| Compound | System | Method | Remark | Transition-state destabilisation relative to the clean surface, both energies referenced to the gas (positive = less stable) [eV] |
|---|---|---|---|---|
| the reaction N2O* → NO* + N* on Ru(0001) precovered with 2.5 acac per nm² | 1.59 nm² cell, acac: acetylacetonate | optB88-vdW//rev-vdW-DF2 | the same calculation in rev-vdW-DF2 missed its lab check on clean surfaces' barriers; the clean surface's value is doubtful; the clean surface's cell may differ in width | -0.16 |